First-principles data

Compound & Space group & System & Method & Result \\
\hline
B33 ZrNi(010) & Cmcm & no spin & DFT (r2SCAN) & specific surface energy 1.65 J/m² \\
TlBiO$_2$Cl$_2$ & Pmma & no spin & optB86b-vdW & calculated bandgap 0.88 eV \\
Y$_6$WO$_{12}$ & R-3 & - & PET-MAD corrected by r²SCAN, by classical dynamics & Arrhenius activation energy of oxygen diffusivity with 2% of oxygen sites unoccupied from MD simulations using a DFT-corrected machine-learning potential 1.27 eV \\
CuReO4 & Cmcm & - & r²SCAN+rVV10 & E$_f$ -1.43 eV atom⁻¹ \\
Ca2RuH6 & Fm-3m & (111) surface & r²SCAN+rVV10 & specific surface energy 0.73 J/m² \\
Zn$_2$P$_2$SeS$_5$ & P-1 & - & HSE06+D3 & magnetic moment 0.00 μB/atom \\
Si: silicon with 1 P and 2 Sb added, and 4 Si removed, in charge state +2, structure 09649b & - & - & PBEsol & energy relative to the starting structure 0.90 eV \\
CaRhSi & Pnma & (101) surface & DFT (r2SCAN) & workfunction 2.44 eV \\
Th$_3$Al$_6$H & P3m1 & - & DFT (r2SCAN) & volume per atom 21.0 Å³ per atom \\
Er$_3$Pt$_2$ & R-3 & - & DFT (r2SCAN) & ρ 12.72 g/cm^3; decomposition energy (negative if stable) 12 meV per atom; DOS at E$_F$ 0.99 per eV per atom \\
Ge impurity in strained Si(001) under Te (ε = +1%, Δμ_Te = −0.3 eV) & - & - & DFT (r2SCAN) & surface energy γ 0.362 J/m²; distance in chemical potential to a phase boundary 1 eV; segregation energy (E$_{segr}$) -0.00351 eV \\
Li$_2$CdSiS$_4$ & I-42m & - & r²SCAN+rVV10 & volume per atom 20.2 Å³ per atom \\